DFT results

| Crystal | Space group | Functional | net magnetic moment μ [μB/atom] |
|---|---|---|---|
| Ra2Cr2Ti4O13 | C2/m | r2SCAN+U | 0.00 |